{"compound": "SrV2O6", "space_group": "C2/m", "method": "DFT (PBEsol)", "lowest optical phonon frequency at Γ (imaginary shown as negative) [cm-1]": 92.18}
{"compound": "LaPd8In2", "space_group": "P-1", "system": "(010) surface, 6.2 Å film", "method": "DFT (PBEsol)", "remark": "doubtful", "N(E) within ~0.2 eV of E_F [states/eV per atom]": 0.397}
{"compound": "Mg₄Ta₃TiN₈", "space_group": "R3̄m, #166", "system": "neutral titanium-on-magnesium antisite (site 1 of 2), 32-atom supercell, elemental reference states", "method": "MS1", "remark": "doubtful: it includes the strain energy of another functional's geometry", "ΔE_f [eV]": -1.0}
{"compound": "Ti₂TaMn", "space_group": "P4/mmm, #123", "system": "(110) face, film thickness 12.6 Å", "method": "optB88-vdW", "E_vac − E_F [eV]": 4.7}
{"compound": "Si₂GeSn", "space_group": "P1, #1", "system": "neutral germanium-on-silicon antisite (next to 3 Ge and 1 Sn), 32 atoms/cell", "method": "DFT (r2SCAN)", "average outward displacement of the defect's nearest neighbors [Å]": 0.041, "maximum host-atom displacement Δr_max [Å]": 0.052}
{"compound": "W₂RuCuAl₄", "space_group": "Pmm2, #25", "system": "neutral missing copper atom, 32 atoms/cell", "method": "DFT (r2SCAN)", "N(E) within ~0.4 eV of E_F [states/eV per atom]": 0.504}
{"compound": "InGaAl₄Sb₂As₄", "space_group": "Cm, #8", "method": "hybrid DFT (HSE06)", "theoretical bandgap [eV]": 1.2}
{"compound": "Sn₂HgBi₂", "space_group": "P4/mbm, #127", "system": "(100) face, film thickness 12.9 Å", "method": "HSEsol+SOC", "remark": "doubtful: it includes the strain energy of another functional's geometry", "surface formation energy [J/m²]": 0.3}
{"compound": "Ga6N5Sb", "space_group": "Pm", "system": "neutral Ga vacancy (site 3 of 6), 24-atom cell", "method": "r²SCAN+SOC", "N(E) within ~0.4 eV of E_F [states/eV per atom]": 0.108}
{"compound": "Be₂Zn₃SSe₄", "space_group": "I4̄m2, #119", "system": "neutral zinc-on-sulfur antisite, 50 atoms/cell", "method": "DD-r²SCANH", "remark": "doubtful", "theoretical widest gap in the density of states around E_F [eV]": 1.696}
{"compound": "Hf₂Au₃", "space_group": "P4/nmm, #129", "method": "MGGAC", "N(E) within ~0.2 eV of E_F [states/eV per atom]": 0.358}
{"compound": "GeSi₃C₃Sn", "space_group": "Pm, #6", "system": "neutral missing germanium atom, 32 atoms/cell", "method": "MS-PBEl", "N(E) within ~0.4 eV of E_F [states/eV per atom]": 0.089}
{"compound": "La2Co3PtAs4", "space_group": "P-4m2", "system": "neutral Co vacancy (4-fold site), 30-atom cell", "method": "DFT (r2SCAN)", "N(E) within ~0.4 eV of E_F [states/eV per atom]": 0.427, "spin polarisation of the electronic states near the Fermi level [%]": 0.25, "net spin magnetic moment per cell [μB]": 2.699, "largest atomic spin magnetic moment [μB]": 1.542}
{"compound": "Ca₂Zn₇Al", "space_group": "P4̄m2, #115", "system": "scandium on the calcium site, 1/8 substitution", "method": "r²SCAN+SOC", "N(E) within ~0.4 eV of E_F [states/eV per atom]": 0.415}
{"compound": "GaSnBi", "space_group": "I4mm", "method": "PET-OMat-S (machine-learned potential)", "heat of formation [eV atom⁻¹]": 0.1}
{"compound": "L12 TaRh₃", "space_group": "Pm3̄m, #221", "system": "manganese on the rhodium site, 1/24 substitution", "method": "DFT (PBEsol)", "N(E) within ~0.4 eV of E_F [states/eV per atom]": 0.623, "spin polarisation of the electronic states near the Fermi level [%]": -0.35, "net spin magnetic moment per cell [μB]": 2.025, "largest atomic spin magnetic moment [μB]": 2.224}
{"compound": "Ti₃V₂C₅", "space_group": "C2/m, #12", "system": "(010) face, film thickness 6.3 Å", "method": "PET-OMAD-S (machine-learned potential)", "surface formation energy [J/m²]": 1.8}
{"compound": "MgAg₂Al₂", "space_group": "P1̄, #2", "method": "rSCAN", "N(E) within ~0.4 eV of E_F [states/eV per atom]": 0.262}
{"compound": "Zn₅S₂SeTe₂", "space_group": "Cm, #8", "method": "SCAN0", "theoretical widest gap in the density of states around E_F [eV]": 2.787, "theoretical gap between the highest occupied and lowest unoccupied levels [eV]": 2.787}
{"compound": "Mo₈P₅", "space_group": "Pm, #6", "system": "neutral missing phosphorus atom (site 3 of 5), 26 atoms/cell", "method": "HSEsol", "N(E) within ~0.4 eV of E_F [states/eV per atom]": 0.486}
{"compound": "SrCa₂Zn₂Ga₂", "space_group": "R3̄m, #166", "method": "hybrid DFT (HSE06)", "remark": "doubtful", "N(E) within ~0.4 eV of E_F [states/eV per atom]": 0.289}
{"compound": "1T'-tantalum ditelluride", "space_group": "C2/m, #12", "method": "r²SCAN+D3(BJ)", "bulk modulus K [GPa]": 41}
{"compound": "Nb₁₀MoWSn₄", "space_group": "I4̄2m, #121", "method": "PET-OMAD-S (machine-learned potential)", "polycrystalline shear modulus in the Voigt-Reuss-Hill approximation [GPa]": 61.56, "E_VRH [GPa]": 164.4, "maximum zone-centre phonon frequency ω_max of the modelled cell [cm-1]": 224.8, "energy of mixing ΔE_mix (reference states: Nb₅MoSn₂ and Nb₅WSn₂, both in space group P4̄m2) [meV atom⁻¹]": -0.026, "Poisson's ratio from the Hill-averaged bulk and shear moduli": 0.335, "longitudinal acoustic velocity (polycrystalline average) [km/s]": 5.038}
{"compound": "Ti₂GaN MAX phase", "system": "silver on the titanium site, 1/16 substitution", "method": "DFT (LDA)", "N(E) within ~0.4 eV of E_F [states/eV per atom]": 0.421}